α-cristobalite SiO2(101) with 4.9 single silanols per nm², Si atom (in H3O2Si; bonded to 2 H and O, and to O of the surface) of the adsorbed product of the step O-SiH3* + H2O2 → O-SiH2(OOH)* + H2 (earlier: SiH3(NiPr2) binds at O-H and loses NiPr2 as HNiPr2), coverage 0.61 per nm²; r²SCAN on r²SCAN+rVV10 geometries (remark: the product may have lower forms); ground-state q_Bader(Si) 2.93 e; Bader atomic charge q(Si) in the core-hole final state, hole charge counted 2.61 e; change in adsorbate Bader electron population from the ground state to the core-hole state (overestimates electron transfer) 0.23
pristine (0001) facet of β-phase Si3N4, Si atom (bonded to 3 H and N) of intact adsorbed SiH3(NiPr2), coverage 0.67 per nm²; r²SCAN on r²SCAN+rVV10 geometries (remark: the surface is metastable, as it has a lower form; at best metastable, as a reacted form is lower); ground-state q_Bader(Si) 2.73 e; Bader atomic charge q(Si) in the core-hole final state, hole charge counted 2.04 e; change in adsorbate Bader electron population from the ground state to the core-hole state (overestimates electron transfer) 0.25